According to LAK on r2SCAN geometries, an O atom (bonded to 2 In and 1 Zn; 3.64 Å from the defect) at interstitial H (charge +1; as a hydroxyl; nearest metals Ga at 2.3 Å, Zn at 2.5 Å, In at 2.6 Å, Ga at 2.8 Å and Zn at 3.4 Å) in low-density a-InGaZnO₄ model with ρ = 5.24 g·cm⁻³ (remark: such values missed their lab check; a learned potential made the glass; includes a lasting rearrangement of the glass) has a quadrupole coupling C_Q of ¹⁷O of 3.82 MHz.